We ran r2SCAN on InAl2NAs2 (Cm) and found that its formation energy is -0.53 eV per atom.
When CsCaP (P4/nmm) is calculated with HSE06, the theoretical band gap is 2.40 eV.
In the lab, CuBr (F-43m) shows a formation enthalpy of -104.6 kJ/mol, or -0.5421 eV/atom (sphalerite). We ran PET-MAD-S 1.6 (machine-learned potential) on γ-CuBr and found that its formation energy is -0.42 eV per atom.
When TaVO5 (P-1) is calculated with HSE06, the highest zone-centre vibration of the computed cell is 1004 cm⁻¹ and the energy of mixing from Ta2O5 and V2O5 in the C2/c structure is 22.76 meV/atom.
When LaRhAl4Si2 (lanthanum rhodium aluminum silicide) (P4/mmm) is calculated with PBEsol, the phonon-limited resistivity at 300 K is 34.1 μΩ cm.
When CdSiF6 (R-3) is calculated with AM05, the electron effective mass is 0.57 electron masses.
We ran PBEsol on Ba2AlNbO6 (barium aluminum niobium oxide) (Fm-3m) (ε_[111] = +2.4%, uniaxial) and found that its energy relative to the unstrained cell is 6.665 meV/atom and its uniaxial stress, positive in tension is 7.042 GPa.
When Hf3SiO8 (I-42m) is calculated with PET-OMAD-S (machine-learned potential), the volume is 10.4 Å³ per atom.
When Cd4ZnS5 (cadmium zinc sulfide) (R3m) is calculated with TM (remark: doubtful: it includes the strain energy of another functional's geometry), the formation energy is -0.61 eV per atom.
We ran HSE06 on LaCu5F8 (lanthanum copper fluoride) (I-4m2) and found that its density is 4.598 g/cm³, its mean distance to the nearest neighbour is 1.895 Å, its lattice constant c is 6.516 Å and its mean distance from the Cu site to its 4 nearest neighbours is 2.296 Å.
We ran HSE06 on Ta2Mn (P21/m) and found that its formation energy is 0.63 eV per atom.
When TiZr3 (P4/mmm) (on the lattice of TiTa3) is calculated with HSE06, the density of states within about 0.2 eV of the Fermi level is 1.086 states/eV per atom and the mean Fermi velocity is 4.310 10⁵ m/s.
When C2INO (P-1) (on the lattice of C2BrNO) is calculated with LDA, the lowest optical phonon at the zone centre (negative if imaginary) is 39.11 cm⁻¹.
When Pb2LaNbO6 (lead lanthanum niobium oxide) (I4/m) is calculated with HSE06, the volume is 15.3 Å³ per atom.
When Cu2HgGeS3Se (Cm) is calculated with HSE12+SOC, the theoretical band gap is 1.27 eV.
We ran PET-OMat-S (machine-learned potential) on Ti3W2Al (P4/mmm) and found that its lowest optical phonon at the zone centre (negative if imaginary) is 87.42 cm⁻¹.